First-principles data

Crystal	Space group	Theory	Elastic constant C$_{44}$ [GPa]	Poisson's ratio (Hill)	Longitudinal acoustic velocity (polycrystalline average) [km/s]	S-wave velocity of the polycrystalline material [km/s]	Debye temperature (elastic) [K]
Ni$_{7}$GeAs$_{2}$	I4/mmm	MACE-MPA-0 (machine-learned potential)	83.98	0.362	5.362	2.492	357.4
Sn$_{6}$Ge$_{5}$Pb	P3m1	PET-MAD-S 1.6 (machine-learned potential)	18.51	0.302	3.594	1.915	203.2